Simulation summary

r²SCAN run on TaFe4In in F-43m finished: lattice parameter a = 6.917 Å
r²SCAN run on Co2NiCu5 in Pmm2 finished: mean density of states in a window of roughly ±0.4 eV centred on E_F = 0.619 states/eV per atom, spin polarization around the Fermi energy = -35.61 %, largest local magnetic moment (spin contribution) = 1.919 μB
HISS run on monoclinic barium zinc germanide Ba3Zn4Ge2 (110) in C2/m, 8.2 Å thick film (remark: doubtful: it includes the strain energy of another functional's geometry) finished: surface energy per unit area = 0.78 J m-2
GGA-PBEsol run on tetragonal intermetallic TaCoCuAl in P4mm, point defect Fe_{Co}, site fraction 1/8 finished: substitution energy = 0.24 eV